Calculated properties

## LaTaO4(010) surface (space group #13), film thickness 5.7 Å
PET-OMat-S (machine-learned potential) results
surface energy: 0.48 J/m2

## Al4PAsSb2(11-20) surface (space group #160), film thickness 8.4 Å
GGA-PBE results
surface energy: 0.52 J/m2

## Si2CGe (space group #8), nitrogen dopant on a carbon site (NC) (site 1 of 2), dopant: N, 25%
GGA-PBEsol results
lattice constant a: 11.17 Å
lattice constant b: 3.788 Å
lattice constant c: 6.011 Å
mean distance from the doped site to its 4 nearest neighbours: 2.110 Å
change in volume per atom: 5.311 %

## MgPb (space group #166)
GGA-PBE results
density of states within about 0.2 eV of the Fermi level: 0.315 states/eV per atom
mean Fermi velocity: 11.68 10⁵ m/s

## Mg3SeTe2 (space group P63mc), Ga substituting for Mg (next to 1 Se and 3 Te), 1 in 18
revPBE+D3 results
remark: doubtful
net spin moment of the cell: 0.333 μB
largest spin moment on one atom: 0.087 μB

## MnFe (space group Pm-3m)
r²SCAN results
density of states within about 0.2 eV of the Fermi level: 1.129 states/eV per atom
mean Fermi velocity: 3.161 10⁵ m/s
spin polarisation near the Fermi level: -79.07 %
largest spin moment on one atom: 3.445 μB

## Pb6C4SnGe (space group C2)
GGA-PBE results
theoretical band gap: 0.00 eV

## SnGe5Se6 (space group #6), neutral selenium self-interstitial (Se_i), 24-atom supercell, elemental reference states
GGA-PBEsol results
remark: doubtful
formation energy: 1.82 eV

## VNbO4(100) surface (space group #44), film thickness 6.0 Å
GGA-PBE results
surface energy: 0.40 J/m2

## α-alane (AlH3), (11-20) slab, film thickness 6.7 Å
PBE0@PBE results
ionization potential: 7.57 eV

## Y2Hf2O7 (space group C2/m), neutral O vacancy (4-fold site), 33-atom cell, from the pure elements
GGA-PBEsol results
formation energy: 6.56 eV

## SrS, (001) film, about 12 Å thick, with Ba for the outermost Sr
PBE0@PBE results
electron affinity: 0.95 eV